vdW-DF-cx gives chromium dioxide [R3m, No. 160] (in the unit cell of MoO₂) (remark: doubtful: the result may have an error that comes from the set-up or the analysis) a shear modulus (Hill average) of 33.70 GPa, a Young's modulus (Hill average) of 73.88 GPa, an elastic constant C11 of 236.0 GPa, an elastic constant C12 of 55.30 GPa, an elastic constant C13 of -15.71 GPa and an elastic constant C44 of 21.53 GPa. r²SCAN predicts that MnGdSi [P4/nmm, No. 129] (-1% biaxial strain parallel to (100)) has a density of states within about 0.2 eV of the Fermi level of 0.600 states/eV per atom, a spin polarisation near the Fermi level of -24.85 % and a largest spin moment on one atom of 6.932 μB.